Computed values

RuCp2 adsorbed on β-Si3N4(0001) with 6.0 F and 6.0 NH per nm², associative (non-dissociative) adsorption at 0.67 nm⁻² by rev-vdW-DF2//r²SCAN+rVV10 (remark: not checked against measurements) -> adsorption energy (negative if bound) -0.41 eV
GaCl3/α-Al2O3(0001) (clean surface), associative (non-dissociative) adsorption at 0.73 nm⁻² by RPBE-D3//r²SCAN+rVV10 (remark: not checked against measurements; counts from the monomer, though the vapour can be largely dimers) -> adsorption energy (negative if bound) -3.97 eV
SiMe3(OEt) adsorbed on Si(100)-(2×1), with one Cl on each dimer atom, associative (non-dissociative) adsorption at 0.85 nm⁻² by HSE06-D3//r²SCAN+rVV10 (remark: not checked against measurements) -> adsorption energy (negative if bound) -0.45 eV
SiO* on Mo(111) by optB88-vdW//rev-vdW-DF2 (remark: the same calculation in rev-vdW-DF2 missed its lab check) -> adsorption energy E_ads (negative = bound) -3.96 eV, reaction energy to form it from the gases H2O, SiH4 and H2 -2.73 eV
ReO3Me adsorbed on α-cristobalite SiO2(101) with 4.9 single silanols per nm², coverage 0.61 per nm², intact by RPBE-D3//r²SCAN+rVV10 (remark: the same calculation in r2SCAN+rVV10 missed its lab check) -> adsorption energy (negative if bound) -0.58 eV
O3 adsorbed on fluorinated monoclinic HfO2(-111), with 18.3 F per nm², coverage 0.76 per nm², intact by r²SCAN+rVV10 (remark: not checked against measurements; the surface is metastable, as it has a lower form) -> adsorption energy (negative if bound) -0.52 eV
Hf(NEtMe)4 adsorbed on TiN(111), with a full layer of O in the places of the next N, associative (non-dissociative) adsorption at 0.68 nm⁻² by vdW-DF2 (remark: not checked against measurements; an idealized termination; a bond of the surface opens) -> adsorption energy (negative if bound) -2.35 eV
SiH2Cl2(ads) on surface-fluorinated monoclinic-phase ZrO2(-111) with 18.0 F per 100 Å², associative (non-dissociative) adsorption at 0.75 nm⁻² by RPBE-D3//r²SCAN+rVV10 (remark: not checked against measurements; the surface is metastable, as it has a lower form) -> adsorption energy (negative if bound) -0.34 eV
Hf(OEt)4 adsorbed on Ru(0001), with a quarter layer of O in hcp hollows (2×2), associative (non-dissociative) adsorption at 0.57 nm⁻² by r²SCAN+rVV10 (remark: not checked against measurements; counts from the monomer, though the vapour can be largely dimers) -> adsorption energy (negative if bound) -3.24 eV
HF on an a-InGaZnO4 surface with an OH density of 6.9 nm⁻², associative (non-dissociative) adsorption at 0.86 nm⁻² by r²SCAN+rVV10 (remark: not checked against measurements; one small patch, and a learned potential made the glass; the surface is metastable, as it has a lower form; at best metastable, as a reacted form is lower in r2SCAN+rVV10; a bond of the surface opens) -> adsorption energy (negative if bound) -0.97 eV
tricarbonyl(2,3-dimethylbutadiene)ruthenium adsorbed on bare RuAl(110), associative (non-dissociative) adsorption at 1.00 nm⁻² by r²SCAN+rVV10 (remark: this method missed its lab check; at best metastable, as a reacted form is lower in r2SCAN+rVV10) -> adsorption energy (negative if bound) -4.56 eV
Ir(acac)(CO)2 adsorbed on Ir(111) precovered with 5.6 NH per nm², 1.61 nm² cell, acac: acetylacetonate by optB88-vdW//rev-vdW-DF2 (remark: the same calculation in rev-vdW-DF2 missed its lab check on clean surfaces; the layer rearranges into a higher form than its reference, and a lower one may exist; the layer has a lower arrangement that the search missed; the search may have missed a lower arrangement of the layer) -> adsorption energy E_ads (negative = bound) -1.97 eV, adsorption energy relative to that on the clean surface (positive = destabilized) 1.02 eV